| Formula | Space group | Theory | Result |
|---|---|---|---|
| La3Zn3Ge2SbO14 | P321 | r²SCAN | La 5d orbital occupancy per atom 1.1; lanthanum 5d band centre (filled states only, valence band top at zero) -2.69 eV; La 4f orbital occupancy per atom 0.2; lanthanum 4f band centre (filled states only, valence band top at zero) -1.83 eV; Zn 3d orbital occupancy per atom 9.9; zinc 3d band centre (filled states only, valence band top at zero) -3.86 eV |
| PtZnIn4 | P4/mmm | r²SCAN | Pt 5d orbital occupancy per atom 9.0; occupied Pt 5d band center relative to the Fermi level -3.59 eV; Zn 3d orbital occupancy per atom 9.9; occupied Zn 3d band center relative to the Fermi level -7.85 eV; In 5s orbital occupancy per atom 1.2; occupied In 5s band center relative to the Fermi level -5.68 eV |
| PdPtAl3 | P3m1 | r²SCAN | Pd 4d orbital occupancy per atom 9.3; occupied Pd 4d band center relative to the Fermi level -4.25 eV; Pt 5d orbital occupancy per atom 9.0; occupied Pt 5d band center relative to the Fermi level -4.57 eV; Al 3p orbital occupancy per atom 2.1; occupied Al 3p band center relative to the Fermi level -4.03 eV |
| C9H9CuNO2S | P-1 | r2SCAN+rVV10 | N 2p orbital occupancy per atom 3.2; nitrogen 2p band centre (filled states only, valence band top at zero) -6.24 eV; H 1s orbital occupancy per atom 0.7; hydrogen 1s band centre (filled states only, valence band top at zero) -6.42 eV; Cu 3d orbital occupancy per atom 9.3; copper 3d band centre (filled states only, valence band top at zero) -2.42 eV |
| YRu2Ge2B | P4/mmm | r²SCAN | Ge 4p orbital occupancy per atom 2.8; occupied Ge 4p band center relative to the Fermi level -4.20 eV; B 2p orbital occupancy per atom 2.3; occupied B 2p band center relative to the Fermi level -4.70 eV |
| La4CuSn8 | Pmm2 | r²SCAN | Sn 5s orbital occupancy per atom 1.4; occupied Sn 5s band center relative to the Fermi level -7.00 eV; Sn 5p orbital occupancy per atom 2.7; occupied Sn 5p band center relative to the Fermi level -2.13 eV |
| La10Ga3Sb3 | P-62m | r²SCAN | La 5d orbital occupancy per atom 2.1; occupied La 5d band center relative to the Fermi level -1.48 eV; La 4f orbital occupancy per atom 0.1; occupied La 4f band center relative to the Fermi level -1.13 eV; Ga 4s orbital occupancy per atom 1.3; occupied Ga 4s band center relative to the Fermi level -5.54 eV |
| Ta4FeAs | P4/mcc | r²SCAN | Ta 5d orbital occupancy per atom 4.0; occupied Ta 5d band center relative to the Fermi level -2.37 eV; Fe 3d orbital occupancy per atom 6.8; occupied Fe 3d band center relative to the Fermi level -2.14 eV; As 4s orbital occupancy per atom 1.5; occupied As 4s band center relative to the Fermi level -12.72 eV |
| Cs2U3RuO12 | R-3m | r²SCAN | Cs 5p orbital occupancy per atom 5.9; cesium 5p band centre (filled states only, valence band top at zero) -8.11 eV; U 6d orbital occupancy per atom 1.7; uranium 6d band centre (filled states only, valence band top at zero) -4.62 eV; U 5f orbital occupancy per atom 2.5; uranium 5f band centre (filled states only, valence band top at zero) -3.30 eV |
| Zr4GaP | P4/mcc | r²SCAN | Zr 4d orbital occupancy per atom 3.1; occupied Zr 4d band center relative to the Fermi level -1.45 eV; Ga 4s orbital occupancy per atom 1.1; occupied Ga 4s band center relative to the Fermi level -6.45 eV; Ga 4p orbital occupancy per atom 2.4; occupied Ga 4p band center relative to the Fermi level -2.12 eV |
| BaCaCu2Si2 | P-3m1 | r²SCAN | Ba 5p orbital occupancy per atom 6.0; occupied Ba 5p band center relative to the Fermi level -13.38 eV; Cu 3d orbital occupancy per atom 9.7; occupied Cu 3d band center relative to the Fermi level -3.09 eV; Si 3p orbital occupancy per atom 3.8; occupied Si 3p band center relative to the Fermi level -1.85 eV |
| V4Fe | C2/m | r²SCAN | V 3d orbital occupancy per atom 4.0; occupied V 3d band center relative to the Fermi level -1.64 eV; Fe 3d orbital occupancy per atom 6.8; occupied Fe 3d band center relative to the Fermi level -2.36 eV |
| Cs5BiMo4O16 | C2/c | r²SCAN | Cs 5p orbital occupancy per atom 5.9; cesium 5p band centre (filled states only, valence band top at zero) -6.04 eV; Bi 6s orbital occupancy per atom 1.8; bismuth 6s band centre (filled states only, valence band top at zero) -7.71 eV; Bi 6p orbital occupancy per atom 1.2; bismuth 6p band centre (filled states only, valence band top at zero) -3.56 eV |
| Ca3Zn4P2 | P-62m | r²SCAN | Zn 3d orbital occupancy per atom 10; occupied Zn 3d band center relative to the Fermi level -7.63 eV; P 3p orbital occupancy per atom 4.8; occupied P 3p band center relative to the Fermi level -3.09 eV |
| Zr5BBi3 | P63/mcm | r²SCAN | Bi 6p orbital occupancy per atom 3.5; occupied Bi 6p band center relative to the Fermi level -3.87 eV |
| AgAu2Bi2 | P4/mbm | r²SCAN | Bi 6p orbital occupancy per atom 3.3; occupied Bi 6p band center relative to the Fermi level -3.35 eV |